Calculated properties

the CH₃OH adsorbate on Ir(111) precovered with ethylcyclopentadienyl at an areal density of 1.9 nm⁻² (slab cell with a surface area of 1.61 nm²) was studied in rev-vdW-DF2 (remark: this method missed its lab check on clean surfaces; the clean surface's cell may differ in width; it binds differently on the clean surface), where its change in adsorption energy relative to the clean surface (positive = weaker binding) equals 0.13 eV. MoO₂I adsorbed on Mo(110) with an O precoverage of 10.7 nm⁻² (slab cell with a surface area of 1.12 nm²) was studied in optB88-vdW//rev-vdW-DF2 (remark: the same calculation in rev-vdW-DF2 missed its lab check on clean surfaces; the layer rearranges into a higher form than its reference, and a lower one may exist; a bond is so stretched that an adsorbate may be little more than its pieces; an adsorbed state may be short-lived; the layer has a lower arrangement that the search missed), where its change in adsorption energy relative to the clean surface (positive = weaker binding) equals 2.13 eV. Within RPBE//rev-vdW-DF2, Si2Cl6 adsorbed on Si-terminated CoSi2(111) precovered with 2.0 Co(Cp) per nm² (slab cell with a surface area of 1.49 nm²) (remark: the same calculation in rev-vdW-DF2 missed its lab check on clean surfaces; the clean surface's cell may differ in width) is found to have a change in adsorption energy relative to the clean surface (positive = weaker binding) of 0.06 eV. H₂ adsorbed on Rh(111) with an Cl precoverage of 4.0 nm⁻² (slab cell with a surface area of 1.01 nm²) was studied in rev-vdW-DF2 (remark: this method missed its lab check on clean surfaces; it may split as it lands), where its change in adsorption energy relative to the clean surface (positive = weaker binding) equals 0.13 eV. AlH(CH3) adsorbed on Al-terminated θ-CuAl2(001) precovered with 2.2 acac per nm² (1.83 nm² cell, acac: acetylacetonate) was studied in RPBE//rev-vdW-DF2 (remark: the same calculation in rev-vdW-DF2 missed its lab check on clean surfaces; the surface itself rearranges; the layer has a lower arrangement that the search missed; the clean surface's cell may differ in width), where its change in adsorption energy relative to the clean surface (positive = weaker binding) equals 0.50 eV. Within optB88-vdW//rev-vdW-DF2, CHOH adsorbed on Ru(0001) precovered with 1.9 (Cp) per nm² (1.59 nm² cell) (remark: the same calculation in rev-vdW-DF2 missed its lab check on clean surfaces; an adsorbed state may be short-lived; the clean surface's cell may differ in width) is found to have a change in adsorption energy relative to the clean surface (positive = weaker binding) of 0.05 eV. Within RPBE//rev-vdW-DF2, Si₂H₆ adsorbed on I-precovered (6.5 nm⁻²) Si-terminated TaSi₂(10-12) (slab cell with a surface area of 1.53 nm²) (remark: the same calculation in rev-vdW-DF2 missed its lab check on clean surfaces; the surface itself rearranges; an adsorbed state may be short-lived; an adsorbate has partly split; it may split as it lands; the search may have missed a lower arrangement of the layer; it binds differently on the clean surface) is found to have a change in adsorption energy relative to the clean surface (positive = weaker binding) of 0.59 eV. Within optB88-vdW//rev-vdW-DF2, SiH₂Cl₂_ad on the CoSi(100) facet terminated by both Co and Si in the presence of 20.5 preadsorbed cobalt atoms per nm² (slab cell with a surface area of 1.17 nm²) (remark: the same calculation in rev-vdW-DF2 missed its lab check on clean surfaces; it may split as it lands; an adsorbed state may be short-lived; it binds differently on the clean surface) is found to have a change in adsorption energy relative to the clean surface (positive = weaker binding) of 0.88 eV. SiH₄ adsorbed on the Si-terminated (111) face of C54-type TiSi₂ after preadsorption of 10.3 Cl atoms per nm² (slab cell with a surface area of 1.36 nm²) was studied in optB88-vdW//rev-vdW-DF2 (remark: the same calculation in rev-vdW-DF2 missed its lab check on clean surfaces; the surface itself rearranges; the layer rearranges into a lower form than its reference; a pose with a barely broken bond is lower; an adsorbed state may be short-lived; the layer has a lower arrangement that the search missed; may include a further rebuilding of the surface), where its change in adsorption energy relative to the clean surface (positive = weaker binding) equals -0.02 eV. Ni(iPr-amd)2 adsorbed on Al/Ni-terminated NiAl(110) precovered with 8.5 H per nm² (1.64 nm² cell, iPr-amd: N,N'-diisopropylacetamidinate) was studied in rev-vdW-DF2 (remark: this method missed its lab check on clean surfaces; it binds differently on the clean surface), where its change in adsorption energy relative to the clean surface (positive = weaker binding) equals 0.97 eV. PF₃ adsorbed on the Al-terminated RuAl(100) surface precovered with 7.4 Al atoms/nm² (slab cell with a surface area of 1.07 nm²) was studied in RPBE//rev-vdW-DF2 (remark: the same calculation in rev-vdW-DF2 missed its lab check on clean surfaces; an adsorbate has partly split; an adsorbed state may be short-lived), where its change in adsorption energy relative to the clean surface (positive = weaker binding) equals 1.20 eV. Si2H6 adsorbed on Si-terminated tetragonal MoSi2(112) precovered with 12.1 O per nm² (1.24 nm² cell) was studied in optB88-vdW//rev-vdW-DF2 (remark: the same calculation in rev-vdW-DF2 missed its lab check on clean surfaces; the surface itself rearranges; the layer has a lower arrangement that the search missed; may include a further rebuilding of the surface; it binds differently on the clean surface), where its change in adsorption energy relative to the clean surface (positive = weaker binding) equals -0.27 eV.